Computed values

We ran DFT-HSE06 on Pt2NiCu9 (Cmmm) (+3% biaxial strain in the (001) plane) and found that its N(E) within ~0.4 eV of EF is 0.288 states/eV per atom.
When monoclinic Co2PtCu8 (C2/m) is calculated with DFT-r2SCAN, the N(E) within ~0.4 eV of EF is 0.473 states/eV per atom, the spin polarisation in the vicinity of the Fermi level is -37.29 % and the largest local spin magnetic moment μ_spin is 1.936 μ_B.
We ran WC on orthorhombic In7Sn5 (Pmm2) (remark: doubtful) and found that its N(E) within ~0.4 eV of EF is 0.449 states/eV per atom.
When trigonal TiPt4S4Se6 (P3m1) ([1-100]–[0001] shear strain: +2.25%) is calculated with rev-vdW-DF2, the N(E) within ~0.4 eV of EF is 0.305 states/eV per atom, the ΔE vs. the undeformed cell is 0.807 meV/atom and the shear stress component is 0.561 GPa.
We ran GFN1-xTB (tight binding) on hexagonal WNb3Se8 (P-6m2) and found that its N(E) within ~0.4 eV of EF is 0.850 states/eV per atom.
When ZrNbZn6 (Cmmm) (Cmmm order) is calculated with vdW-DF2, the N(E) within ~0.4 eV of EF is 0.521 states/eV per atom.
We ran DFT-PBEsol on tetragonal CrPd9Ag2 (P4/mmm) ((110)-layered antiferromagnetic order) and found that its N(E) within ~0.4 eV of EF is 1.106 states/eV per atom, its largest local spin magnetic moment μ_spin is 2.801 μ_B and its E − E(FM start) is -57.90 meV per Cr atom.
When orthorhombic NiRuAl3 (Cmmm) is calculated with DFT-PBEsol, the N(E) within ~0.4 eV of EF is 0.456 states/eV per atom.
We ran DFT-PBEsol on trigonal Ta2MoIr8Ni (P3m1) and found that its N(E) within ~0.4 eV of EF is 0.808 states/eV per atom.
When Ta3MoSe8 (Imm2) (+0.5% uniaxial strain along [100]) is calculated with r²SCAN+D3(BJ), the N(E) within ~0.4 eV of EF is 0.558 states/eV per atom, the ΔE vs. the undeformed cell is 0.236 meV/atom and the uniaxial stress σ (positive in tension) is 0.753 GPa.
When LaMnRuP2 (C2) is calculated with DFT-r2SCAN, the N(E) within ~0.4 eV of EF is 0.629 states/eV per atom and the energy relative to the I-4m2 ordering is -19.80 meV/atom.
When tetragonal Ru2Ir9Co (P4/mmm) (+2.4% biaxial strain parallel to (001), zero out-of-plane strain) is calculated with MS1, the N(E) within ~0.4 eV of EF is 0.930 states/eV per atom and the spin polarisation in the vicinity of the Fermi level is 6.15 %.
We ran DFT-PBEsol on rhombohedral CrRuIrGa (R3m) (ε = +2% along [1-100], all other strain components zero) (remark: doubtful: the average over energy may be far from the value at the Fermi level itself, and can even change the other way) and found that its N(E) within ~0.4 eV of EF is 0.533 states/eV per atom.
We ran DFT-r2SCAN on orthorhombic Y3Mn4Ge4 (Immm) and found that its N(E) within ~0.4 eV of EF is 0.597 states/eV per atom, its spin polarisation in the vicinity of the Fermi level is -47.85 % and its largest local spin magnetic moment μ_spin is 3.793 μ_B.
When tetragonal MnPt3Ni12 (P4/mmm) is calculated with DFT-r2SCAN, the N(E) within ~0.4 eV of EF is 0.988 states/eV per atom, the spin polarisation in the vicinity of the Fermi level is -65.87 %, the VRH shear modulus G is 96.96 GPa, the Hill Young's modulus EH is 252.5 GPa, the elastic tensor component C11 is 301.2 GPa and the elastic tensor component C12 is 172.9 GPa.
When In3Al2GaN5Sb (Cm) is calculated with DFT-r2SCAN (remark: doubtful), the N(E) within ~0.4 eV of EF is 0.195 states/eV per atom.
When triclinic C12H8Br2AuN4 (P-1) is calculated with DFT-r2SCAN (remark: doubtful: a missing or small moment may come from starting with too little spin, or none), the N(E) within ~0.4 eV of EF is 0.104 states/eV per atom.
When cubic Ta15Ru (Pm-3m) is calculated with DFT (LDA), the N(E) within ~0.4 eV of EF is 1.177 states/eV per atom.
When Si5Te6 (C2/m) is calculated with WC, the N(E) within ~0.4 eV of EF is 0.410 states/eV per atom.
We ran DFT-PBEsol on orthorhombic Mn2NiPdAl4 (Pmmm) (+3% biaxial strain parallel to (001)) and found that its N(E) within ~0.4 eV of EF is 0.519 states/eV per atom, its spin polarisation in the vicinity of the Fermi level is -24.76 %, its largest local spin magnetic moment μ_spin is 2.237 μ_B, its ΔE vs. the undeformed cell is 16.14 meV/atom and its average in-plane stress (tensile positive) is 6.708 GPa.
When monoclinic SnCd7Se4Te4 (Pm) (lattice parameters set to SnGe7Se4Te4 values) is calculated with r²SCAN+rVV10, the N(E) within ~0.4 eV of EF is 0.134 states/eV per atom.
When orthorhombic iron distannide (FeSn2) (Fddd) (spin-paired calculation) is calculated with DFT-HSE06, the N(E) within ~0.4 eV of EF is 0.517 states/eV per atom and the total energy with respect to the ferromagnetically initialised solution is 1583 meV per Fe atom.
When rhombohedral Sr3Cr2O8 (R-3m) is calculated with mBEEF, the N(E) within ~0.4 eV of EF is 0.382 states/eV per atom, the spin polarisation in the vicinity of the Fermi level is 100 % and the largest local spin magnetic moment μ_spin is 1.021 μ_B.
We ran DFT-PBEsol on tetragonal NbSi5C6 (P-4m2) and found that its N(E) within ~0.4 eV of EF is 0.231 states/eV per atom, its VRH shear modulus G is 116.1 GPa, its Hill Young's modulus EH is 295.0 GPa, its elastic tensor component C11 is 445.1 GPa, its elastic tensor component C12 is 41.78 GPa and its elastic tensor component C13 is 146.9 GPa.